Simulation summary

| crystal | symmetry | case | method | unit-cell parameter a [angstrom] | b-axis length [angstrom] | cell parameter along the c axis [angstrom] | ρ_calc [g/cm^3] | nearest-neighbor distance averaged over all atoms [angstrom] | shortest Co–neighbor distance in the first coordination shell [angstrom] |
|---|---|---|---|---|---|---|---|---|---|
| FeCoW2O8 | P2 | +1% biaxial strain in the (001) plane | DFT-PBE | 4.747 | 5.794 | 4.933 | 7.470 | 1.905 | 2.073 |